Calculated properties

compound; functional; energy relative to the starting structure [eV]
HfO2: polar orthorhombic HfO2 with 1 N, 1 Y and 1 H added, and 1 Hf and 1 O removed, in charge state −1, structure 5f472d; r2SCAN; -1.15
SiO2: α-quartz with 1 Al, 1 N and 1 H added, and 2 O and 1 Si removed, in charge state +2, structure 1a3731; PBEsol; -0.18
Si: the Si(001) surface with 4 Cl and 2 Si added, structure 1f934d; PBEsol; -1.24
Ru: the Ru(0001) surface with 3 N and 2 H added, structure 81ba6e; PBEsol; -1.26